Computed values

PtV2Nb2 [P2/c], superlattice with 2/2 periodicity by r2SCAN → mean distance from V to its 14 nearest neighbours 2.852 Å, mean distance from Nb to its 14 nearest neighbours 2.949 Å